First-principles data

## BaPt3 (R-3m)
MACE-MPA-0 (machine-learned potential) results
bulk modulus B: 80 GPa

## PdTeSe4 (C2/m)
r2SCAN+rVV10 results
bulk modulus B: 36 GPa

## ZnGa2Se3Te (P1, triclinic)
DFT-PBEsol results
bulk modulus B: 40 GPa

## ZrNiCu4 (F-43m)
DFT-PBEsol results
bulk modulus B: 170 GPa

## SrB2ZrS3O3 (P1, triclinic)
DFT-PBEsol results
bulk modulus B: 62 GPa

## Nb9Fe2Ru (C2/m, monoclinic)
PET-OMat-S (machine-learned potential) results
bulk modulus B: 181 GPa

## PtNiGeSi (Pmn21, orthorhombic)
DFT-PBEsol results
bulk modulus B: 170 GPa

## Hf3VCN3 (I4mm)
PET-OMat-S (machine-learned potential) results
remark: not the ground state
bulk modulus B: 240 GPa

## GaAl5NAs5 (P3m1)
GFN1-xTB (tight binding) results
remark: doubtful: the cell is unstable against strain in DFT
bulk modulus B: 69 GPa

## ordered Cd0.2Hg0.4Zn0.4Se (Imm2, orthorhombic)
DFT-PBEsol results
bulk modulus B: 56 GPa

## MgCu5 (P6/mmm, hexagonal)
SevenNet-0 (machine-learned potential) results
bulk modulus B: 112 GPa

## PbSi3CGe3 (Amm2, orthorhombic)
PET-OMAD-S (machine-learned potential) results
bulk modulus B: 74 GPa

## Cs4BeBi2 (R-3m)
PET-OMat-S (machine-learned potential) results
bulk modulus B: 8 GPa

## CdZrIrNi (F-43m, cubic)
SevenNet-l3i5 (machine-learned potential) results
bulk modulus B: 160 GPa

## PbGaAlTe4 (P4/nbm, tetragonal)
DFT (LDA) results
bulk modulus B: 35 GPa

## InGaAl2P2Sb2 (P2)
PET-MAD-S 1.6 (machine-learned potential) results
bulk modulus B: 60 GPa

## ordered WNbSi1.5Ge0.5 (Pm, monoclinic)
PET-OMAD-S (machine-learned potential) results
bulk modulus B: 177 GPa

## LuZn2In (Fm-3m, cubic)
DFT-PBEsol results
bulk modulus B: 73 GPa

## IrCu2Al4 (Cmmm)
DFT (LDA) results
bulk modulus B: 155 GPa

## Nb2Ga5Pd (C222)
MACE-MPA-0 (machine-learned potential) results
bulk modulus B: 139 GPa

## Mg2NbIn (P4/mmm, tetragonal)
DFT-PBEsol results
bulk modulus B: 85 GPa

## YFe2SiP (I4mm, tetragonal)
HISS results
bulk modulus B: 167 GPa

## Cu3TaSe3Te (R3m, rhombohedral)
DFT-PBEsol results
bulk modulus B: 40 GPa

## Ba2TiCuN (P4/mmm, tetragonal)
MACE-MPA-0 (machine-learned potential) results
bulk modulus B: 39 GPa

## Sc3ZnO (P63/m, hexagonal)
MACE-MPA-0 (machine-learned potential) results
bulk modulus B: 91 GPa

## MoNi3 (Pmmm)
DFT-PBEsol results
bulk modulus B: 249 GPa

## Y2LuF3Br6 (C2/m, monoclinic)
HSE06+D3(BJ) results
bulk modulus B: 27 GPa

## Ag2Al2S3Te (C2)
DFT-PBEsol results
bulk modulus B: 65 GPa

## Hf6Mn3Ni2Ir (Immm, orthorhombic)
DFT-PBEsol results
bulk modulus B: 184 GPa

## Ti2CuAl3 (R-3m, rhombohedral)
EAM (force field) results
remark: doubtful: it relaxed to a cell whose proportions differ from the given one's by over 8%
bulk modulus B: 68 GPa

## Sr2AuP (R-3m, rhombohedral)
PET-OMat-S (machine-learned potential) results
bulk modulus B: 30 GPa

## Mo2WAl (P4/mmm)
PET-OMAD-S (machine-learned potential) results
bulk modulus B: 219 GPa